| formula | functional | shortest Nb-C bond in the coordination sphere of the central atom [angstrom] | max. Nb-C bond length (central atom to ligand) [angstrom] | q(Nb) of the central atom, IAO [e] | atoms-in-molecules (AIM) charge of the central Nb atom [e] |
|---|---|---|---|---|---|
| gaseous NbMe5 | PBE0-D3(BJ) | 2.141 | 2.163 | 1.47 | 2.15 |